Simulation summary

Compound	System	Method	Remark	log10 of the reaction rate per free site (s⁻¹) from the gas at 1 Torr and 25 °C	log10 of the reaction rate per free site (s⁻¹) from the gas at 1 Torr and 250 °C	log10 of the reaction rate per free site (s⁻¹) from the gas at 1 Torr and 600 °C
Si(100)-(2×1):F with one F on each dimer atom	etch step F2(g) → F (on a further Si and a further Si) + F (on a further Si), with the surface's Si-Si parted (the first reaction of F2 near the Si-Ge back bond of (*Ge)SiF3; once the site has reacted with 2 F2; Ge in place of two of the site's Si neighbours), cell area 1.18 nm²	transition-state theory on HSE06-D3(BJ)//r²SCAN+rVV10	r2SCAN+rVV10 missed its lab check on barriers; another bond may react more easily; the saddle may be that of another motion	1.4	2.2	2.8